Computed values

## amorphous InGaZnO4, O vacancy holding one H (charge 0; as H on metal; the missing O was bonded to 3 In and 1 Ga; nearest metals Ga at 1.7 Å, In at 2.0 Å, In at 2.3 Å, In at 2.5 Å and Ga at 3.4 Å)
HSE06 on r2SCAN geometries results
remark: not checked against measurements; a learned potential made the glass; this form is never the stable one in HSE06
overall ESR hyperfine broadening from In, Ga and H nuclei (standard deviation σ): 44.1 mT
rms EPR linewidth ΔB_rms (whole pattern, In, Ga and H hyperfine structure, top-contributing nucleus left out): 34.5 mT
unpaired-spin participation ratio relative to the cell size (about 170 atoms): 0.045

## amorphous In-Ga-Zn-O (In:Ga:Zn = 3:1:2), O vacancy (charge +1; the missing O was bonded to 1 In, 1 Ga and 2 Zn; nearest metals Ga at 1.9 Å, Zn at 2.0 Å, Zn at 2.4 Å, In at 2.6 Å and In at 3.4 Å)
HSE06 on r2SCAN geometries results
remark: not checked against measurements; a learned potential made the glass; this form is never the stable one in HSE06
overall ESR hyperfine broadening from In, Ga and H nuclei (standard deviation σ): 38.8 mT
rms EPR linewidth ΔB_rms (whole pattern, In, Ga and H hyperfine structure, top-contributing nucleus left out): 8.5 mT
unpaired-spin participation ratio relative to the cell size (about 170 atoms): 0.048

## amorphous Ga2O3, O vacancy holding one H (charge 0; as H on metal; the missing O was bonded to 3 Ga; nearest metals Ga at 1.7 Å, Ga at 2.0 Å, Ga at 2.2 Å, Ga at 3.0 Å and Ga at 3.4 Å)
HSE06 on r2SCAN geometries results
remark: not checked against measurements; a learned potential made the glass; this form is never the stable one in HSE06
overall ESR hyperfine broadening from In, Ga and H nuclei (standard deviation σ): 73.0 mT
rms EPR linewidth ΔB_rms (whole pattern, In, Ga and H hyperfine structure, top-contributing nucleus left out): 44.7 mT
unpaired-spin participation ratio relative to the cell size (about 180 atoms): 0.046

## amorphous In-Ga-Zn-O (In:Ga:Zn = 1:2:1), interstitial H (charge 0; as H on metal; nearest metals Zn at 1.6 Å, Ga at 2.6 Å, Zn at 3.2 Å, Ga at 3.4 Å and In at 3.4 Å)
r²SCAN results
remark: not checked against measurements; a learned potential made the glass; the structure isn't a minimum in HSE06; this form is never the stable one in HSE06
overall ESR hyperfine broadening from In, Ga and H nuclei (standard deviation σ): 13.9 mT
rms EPR linewidth ΔB_rms (whole pattern, In, Ga and H hyperfine structure, top-contributing nucleus left out): 2.2 mT
unpaired-spin participation ratio relative to the cell size (about 170 atoms): 0.028

## amorphous In-Ga-Zn-O (In:Ga:Zn = 1:1:2), O vacancy (charge +1; the missing O was bonded to 2 In and 2 Zn; nearest metals Zn at 1.9 Å, In at 2.0 Å, In at 2.5 Å, Zn at 3.0 Å and Ga at 3.4 Å)
r²SCAN results
remark: not checked against measurements; a learned potential made the glass; this form is never the stable one in HSE06
overall ESR hyperfine broadening from In, Ga and H nuclei (standard deviation σ): 312.1 mT
rms EPR linewidth ΔB_rms (whole pattern, In, Ga and H hyperfine structure, top-contributing nucleus left out): 19.8 mT
unpaired-spin participation ratio relative to the cell size (about 160 atoms): 0.052